AlRu [Pm$\bar{3}$m, #221], B on Al's site near Al on Ru's site by r2SCAN + defect scattering theory (remark: not checked against measurements) → residual resistivity per atomic percent in the dilute limit 10.5 μΩ cm per at.%
dissociation of adsorbed N$_2$H$_4$ into 2 adsorbed NH$_2$ on Ir(111) at an acac precoverage of 1.9 nm⁻², 1.61 nm² cell, acac: acetylacetonate by rev-vdW-DF2 (remark: not checked against measurements) → reaction energy relative to isolated adsorbed species, without coadsorbate interactions -0.99 eV
adsorbed Si$_2$Cl$_6$ on the Si-terminated (111) surface of NiSi$_2$ at a preadsorbed Si coverage of 15.6 atoms nm⁻², lateral cell area: 1.15 nm² by RPBE//rev-vdW-DF2 (remark: the same calculation in rev-vdW-DF2 missed its lab check on clean surfaces) → adsorption energy E$_{ads}$ (negative = bound) 0.43 eV, change in adsorption energy relative to the clean surface (positive = weaker binding) 0.05 eV
the reaction SiH2F* → SiHF* + H* on Ni/Si-terminated NiSi(010) (axes b < a < c) by r2SCAN+rVV10//rev-vdW-DF2 (remark: not checked against measurements; a bond is so stretched that an adsorbate may be little more than its pieces) → reaction energy relative to isolated adsorbed species, without coadsorbate interactions -0.65 eV
hexagonal La$_2$O$_3$ [P$\bar{3}$m1, #164], Co-on-La substitution, charge -1, spin 3/2, about C3v symmetry, nucleus: La with 7 O at 2.37 to 2.84 Å, 3.92 Å from the atom with the most spin, mean of 6 alike by r2SCAN on HSE06 geometries (remark: hardly checked against measurements for such a metal; the isotropic part lacks core polarization) → ¹³⁹La isotropic hyperfine coupling constant 3.34 MHz, anisotropic HF constant b of ¹³⁹La (defined by A∥ = a + 2b) 0.45 MHz
Si3N4 on the polar faces of Al0.25Ga0.75N, Si atom (bonded to 3 N at 1.71 to 1.79 Å and 1 Se at 2.27 Å; bonded to the added Se; 2.1 Å into the amorphous Si3N4 from the interface at the metal face (0001) of Al0.25Ga0.75N) at an N dangling bond (backed by two Si and one Al) with Se in place of the N (charge 0; 1.4 Å into the amorphous Si3N4 from the interface at the metal face (0001) of Al0.25Ga0.75N) in a stack by r2SCAN ΔSCF on HSE06 geometries (remark: atoms' shifts narrowly missed their lab check; one small model of the interface; the frozen core made Si's shifts 12% too large in test molecules) → ΔBE(Si 2p) vs. the interior mean of defect-free amorphous Si$_3$N$_4$ -0.28 eV
rutile O$_2$Ti [P4$_2$/mnm, #136], Au-on-Ti substitution, net magnetization 1 μB (q = -2), 0 μB (q = -3), metastable geometry for q = -2 by DFT (r2SCAN) (remark: other motions may carry the capture; the carrier changes its orbital on the way; depends on the cell's size; the host also self-traps holes; a lower state was found; such barriers missed their lab check, and real ones can be far lower) → Marcus-theory energy barrier to hole capture, initial charge -3 0.58 eV
α-Al$_2$O$_3$ [R$\bar{3}$c, #167], Ge-on-Al substitution complexed with a Mg-on-Al substitution, charge +1, spin 1/2, about C1 symmetry, nucleus: Ge with 6 O at 1.86 to 1.95 Å, part of the defect, 4.0 Å from the atom with the most spin by r2SCAN on HSE06 geometries (remark: HSE06, which gave the structure, may spread the hole too far) → ⁷³Ge quadrupolar coupling constant -5.31 MHz, spin density integrated over the atom's Voronoi cell 0.000 electrons
a-In-Zn-O (cation ratio In:Zn = 2:1), O atom (neighbours Zn at 1.97 Å (which has 4 O), In at 2.15 Å (4 O), In at 2.22 Å (6 O), In at 2.34 Å (6 O); 2.69 Å from the defect) at an O vacancy (charge +2; the missing O was bonded to 3 In; nearest metals In at 2.0 Å, In at 2.5 Å, In at 3.4 Å, In at 3.5 Å and In at 3.7 Å) by DFT (r2SCAN) (remark: not checked against measurements; a learned potential made the glass; without the cell's charged background, about 0.2 eV higher per unit of positive charge; with the core hole its sign may differ) → initial-state ΔBE(O 1s) vs. the O mean in the defect-free film 0.45 eV, ΔE$_B$(O 1s, initial state) with respect to the same site in the defect-free cell 0.65 eV
AlN, Ge-on-Al substitution complexed with a Ge-on-Al substitution, charge +1, spin 1/2, about Cs symmetry, nucleus: N with 3 Al at 1.90 to 1.91 Å and 1 Ge at 1.94 Å, 1.94 Å from the atom with the most spin, mean of 2 alike by hybrid DFT (HSE06) (remark: this charge is never the stable one) → isotropic hyperfine parameter A$_{iso}$ of ¹⁴N 36.5 MHz, axial part b of the ¹⁴N hyperfine interaction (A∥ = a$_{iso}$ + 2b) 2.95 MHz, ¹⁴N nuclear quadrupole coupling constant 1.69 MHz, nuclear quadrupole coupling asymmetry η 0.07, spin density integrated over the atom's Voronoi cell 0.067 electrons, l = 0 projected spin population in the atom's PAW sphere 0.012 electrons
gas-phase ligand-exchange reaction MoO$_2$I$_2$ + SiCl$_4$ → MoO$_2$ClI + SiCl$_3$I by transition-state theory with Eckart tunneling on ωB97M-V//ωB97X-D3(BJ) (remark: not checked against measurements) → log₁₀ reaction probability per collision (100 °C, high-pressure limit) -24.0, log₁₀ reaction probability per collision (200 °C, high-pressure limit) -20.1, log₁₀ reaction probability per collision (300 °C, high-pressure limit) -17.6, log₁₀ reaction probability per collision (400 °C, high-pressure limit) -15.8
m-O$_2$Zr, Cl-on-O substitution complexed with a F-on-O substitution, charge -1, spin 1/2, on the O site with 3 Zr at a mean 2.09 Å and the O site with 3 Zr at a mean 2.09 Å, about C1 symmetry, nucleus: Zr with 7 O at 2.06 to 2.26 Å, 3.19 Å from the atom with the most spin by DD-PBE0 on HSE06 geometries (remark: not checked against measurements; this charge is never the stable one) → ⁹¹Zr nuclear quadrupole coupling constant (NQCC) -11.7 MHz
the reaction CH3CH2I* → CH2CH2I* + H* on Mo(110) precovered with 8.9 Cl per nm², 1.12 nm² cell by optB88-vdW//rev-vdW-DF2 (remark: the same calculation in rev-vdW-DF2 missed its lab check on clean surfaces' barriers; the layer rearranges into a higher form than its reference, and a lower one may exist; the barrier may be too high, as the path starts above the reactants' lowest state) → activation barrier for the back reaction starting from separately adsorbed products 0.47 eV
zero-bias junction of FE ZrO$_2$(001) (Pca2_1) with N-terminated HfN(111) on both sides, single-domain slab with 8 cation planes, rock-salt-structured HfN strained to match it, abrupt contacts, P = 0 for cubic fluorite by r2SCAN+rVV10 (remark: this method missed its lab check; an electrode reconstructed; includes any change in the interface's bonding) → n-type Schottky barrier for P away from the electrode relative to P toward it -0.06 eV, effective screening length -0.005 angstrom
wurtzite GaN with Be on 25% of the cation sites and Ge on 25% of the cation sites, stress-free, one quasi-random Ga24Be12Ge12N48 cell, lowest unconstrained path found for polarization reversal in 48 formula units by r2SCAN+rVV10 → saddle-point volume per cation site 21.09 Å³, c/a at the transition state 1.649, theoretical band gap (at the transition state) 2.25 eV
Ta/W(110) (single adatom, 3% biaxial tensile strain) by r2SCAN+rVV10 (remark: this method missed its lab check on metal adatoms) → adatom binding energy relative to the free atom (negative = bound) -7.627 eV
P on Ti's site in amorphous TiB2, mean over sites by RPBE on r2SCAN geometries (remark: not checked against measurements; a learned potential made the glass; some hops end in hardly any well; some hops differ from the host atom's; only 2 sites gave a value; sites were chosen for an easy hop of the host's atom) → ΔQ relative to Ti self-diffusion (ΔE$_m$ − E$_b$, vacancy mechanism, E$_b$ > 0 for attraction) -1.13 eV
W on Hf's site near the interface of amorphous HfO2 on monolayer WSe2, 5.9 Å into the amorphous HfO2 from interface 1, at a site bonded to 7 O, Fermi level at the VBM of monolayer WSe2, against bcc W and hcp Hf by HISS (remark: one site in one model; a hybrid's energy for a metal is a doubtful reference; not checked against measurements) → defect formation energy in charge state +2 6.01 eV, defect formation energy in charge state +1 6.06 eV, defect formation energy in charge state 0 6.51 eV
ordered GeSe$_{0.25}$S$_{0.75}$ [P$\bar{1}$, #2], Cl in an interstitial position, alloy with an ordered atomic arrangement by r2SCAN+rVV10 with HSE06 band edges (remark: a lower state may be missing; a charge may not be stable; a further charge may be stable) → q$_{max}$ (stable charge states) 1 e, lower limit of the stable charge states -1 e
Cl-terminated Si(111) (one Cl per surface Si atom), one impact of a neutral 25 eV Ar atom, normal incidence, aimed 0.1 Å from the highest Si atom, on a line passing 0.10 Å from an Cl 2.1 Å above the top and 0.10 Å from an Si at the top, slab at 0 K, depths below the host's highest atom, negative above it by r2SCAN molecular dynamics (remark: one trajectory, not a mean) → E$_{kin}$ of the projectile at 68.8 fs 0.93 eV, E$_{kin}$ of the projectile at 97.2 fs 0.93 eV, E$_{kin}$ of the projectile at 128.1 fs 0.92 eV
CdTe, Pb-on-Cd substitution, charge +2, atom: Cd with 4 Te at 2.81 to 2.93 Å, 4.7 Å from the defect by DFT (r2SCAN) → Cd Bader charge q (ground state) 0.59 e, Cd Bader charge variation ΔQ with respect to the perfect lattice -0.01 e
a-Ga-Zn-O (cation ratio Ga:Zn = 1:5), H atom (neighbours Zn at 1.67 Å (which has 3 O), Zn at 1.75 Å (3 O); nearest O at 2.67 and 2.69 Å) at an O vacancy holding one H (charge +1; as H on metal; the missing O was bonded to 5 Zn; nearest metals Zn at 2.1 Å, Zn at 2.1 Å, Zn at 2.4 Å, Zn at 2.4 Å and Zn at 2.8 Å) by LAK on r2SCAN geometries (remark: such values missed their lab check, which had only other elements; a learned potential made the glass) → quadrupolar coupling C_Q(²H) -0.037 MHz, asymmetry parameter of the nuclear quadrupole interaction 0.79
CTi [Fm$\bar{3}$m, #225], I bound to the C vacancy, I coordination: 6 Ti + 12 C, incl. E$_f$ of the C vacancy, μ_I from I2(g), μ_C from elemental C by r2SCAN+rVV10 on rescaled r2SCAN geometries (remark: not checked against measurements; the small cell strains the trapped impurity, raising its energy) → solution energy E$_{sol}$ excluding zero-point energy 6.43 eV, solution energy E$_{sol}$ with r²SCAN ZPE 6.47 eV
amorphous ZrSiO4, one Ne atom, at one cell's lowest site, centred 2.52 Å from the nearest atom of the undisturbed glass, closest contact Ne to O 2.59 Å by r2SCAN+rVV10 (remark: not checked against measurements; a learned potential made the glass) → energy of solution from the gas phase (negative if energetically favourable) -0.03 eV, ZPE correction to the solution energy 0.02 eV
a-In-Ga-O (cation ratio In:Ga = 2:1), O atom (bonded to 2 In and 1 Ga; 3.47 Å from the defect) at interstitial H (charge -1; as a hydroxyl; nearest metals In at 2.1 Å, In at 2.4 Å, In at 2.4 Å, In at 2.7 Å and In at 2.8 Å) by DFT (r2SCAN) (remark: not checked against measurements; a learned potential made the glass; the structure isn't a minimum in HSE06; it may ionize in a larger cell; metals trap two of the electrons, and in HSE06 such forms are almost never as stable as charge +1; without the cell's charged background, about 0.2 eV higher per unit of positive charge; with the core hole its sign may differ) → initial-state ΔBE(O 1s) vs. the O mean in the defect-free film -0.91 eV, ΔE$_B$(O 1s, initial state) with respect to the same site in the defect-free cell -0.71 eV
NV [P$\bar{6}$m2, #187], Ag diffusion via vacancies, replacing nitrogen, with a nitrogen-site vacancy as its partner by PBEsol on r2SCAN geometries (remark: not checked against measurements; the host rearranges differently round the pair and the lone vacancy) → solute–vacancy binding energy (positive = attractive) 0.97 eV
ordered ZnSe$_{0.25}$S$_{0.75}$ [P$\bar{4}$3m, #215], Ni in an interstitial position, atomically ordered alloy, each species in equilibrium with its pure elemental phase by hybrid DFT (HSE06) (remark: a lower state may be missing; a hybrid suits this metal reservoir poorly; not checked against measurements) → formation energy for E$_F$ in the middle of the band gap 1.23 eV, lowest-formation-energy charge state at midgap 1 e, formation energy at the VBM for charge state +2 -0.71 eV, formation energy at the VBM for charge state +1 -0.29 eV, formation energy at the VBM for charge state 0 1.86 eV
the aqueous cleavage of the Si-H bond of SiH3-H by water (helped by H3PO4), 3 further explicit waters, etchant at 1 mol/L, direct path with no adduct by B3LYP-D4/C-PCM (remark: this method missed its lab check) → G(top) − G(bottom) at 25 °C for the two points that set the ωB97M-V barrier 131.0 kJ mol⁻¹
a-In–Ga–Zn–O with cation ratio In:Ga:Zn = 3:2:1, In atom (with a share of the trapped electrons; neighbours O at 2.15, 2.25, 2.37 and 2.55 Å; nearest metal In at 3.16 Å; 2.63 Å from the defect) at interstitial H (charge -1; as a hydroxyl; nearest metals In at 2.6 Å, Ga at 2.6 Å, In at 2.6 Å, In at 2.6 Å and Ga at 2.9 Å) by LAK on r2SCAN geometries (remark: such values missed their lab check, which had only other elements; a learned potential made the glass; it may ionize in a larger cell; metals trap two of the electrons, and in HSE06 such forms are almost never as stable as charge +1) → QCC C_Q for In-115 328 MHz, asymmetry parameter of the nuclear quadrupole interaction 0.26
the reaction TaCp(NH)* → Ta(Cp)* + NH* on N-terminated ε-TaN(10-11) by RPBE//rev-vdW-DF2 (remark: no saddle was found on the path) → energy of the highest point on the proposed path relative to the adsorbed reactant 0.41 eV
a-In–Ga–Zn–O with cation ratio In:Ga:Zn = 2:3:1, O atom (bonded to 2 In, 1 Ga and 1 Zn; 3.82 Å from the defect) at interstitial H (charge +1; as a hydroxyl; nearest metals Ga at 2.4 Å, Ga at 2.6 Å, In at 2.7 Å, Ga at 2.8 Å and Ga at 3.0 Å) by DFT (r2SCAN) (remark: not checked against measurements; a learned potential made the glass; without the cell's charged background, about 0.2 eV higher per unit of positive charge; with the core hole its sign may differ) → initial-state ΔBE(O 1s) vs. the O mean in the defect-free film 0.00 eV, ΔE$_B$(O 1s, initial state) with respect to the same site in the defect-free cell 0.10 eV
(0001) surface of GaN, three quarters of its topmost gallium atoms capped by NH$_2$ and the remainder by NH$_3$, after exchanging 1.0 NH$_2$ per square nanometer for bromine, A = 1.05 nm² per surface cell by rev-vdW-DF2//r2SCAN+rVV10 (remark: the polar slab has an unscreened field) → ΔV$_{vac}$ relative to the unmodified surface, referenced to the bulk-like potential in the slab interior 0.33 eV